DFT results

MACE-MPA-0 (machine-learned potential) gives LaPtAs in P-6m2 (remark: without LO-TO splitting) a highest-frequency Γ mode without LO–TO splitting of 172 cm-1.
TPSS predicts that RuNi in #123 has a theoretical VBM–CBM gap of 0.00 eV.
r²SCAN gives barium yttrium oxide in #227 (ε_biax = +1.5% in the (110) plane) a D_calc of 5.026 g/cm^3, a mean NN distance of 2.339 Å, a distance from oxygen to the closest atom in its first coordination shell of 2.302 Å, a longest O–neighbour distance in the first coordination sphere of 2.537 Å and an out-of-plane strain ε⊥ for the (110) orientation of -1.455 %.
LDA predicts that SnSr2O2SeS in #8 has a theoretical minimum direct band gap of 1.922 eV.
PET-OMAD-S+D3(BJ) (machine-learned potential) gives chalcopyrite CuBSe2 (-4.5% [001] uniaxial strain) a cell volume per atom of 15.8 Å³ per atom.
PET-MAD-S 1.6 (machine-learned potential) gives B7NP6 in I-4m2 (-2.4% uniaxial strain along [001]) a total energy per atom referenced to zero strain of 6.636 meV per atom and a uniaxial stress σ (positive in tension) of -7.938 GPa.
PET-OMat-S (machine-learned potential) predicts that BaMg4La in F-43m has a cell volume per atom of 30.9 Å³ per atom.
HSE predicts that CuPt2 in #15 has a cell volume per atom of 14.2 Å³ per atom.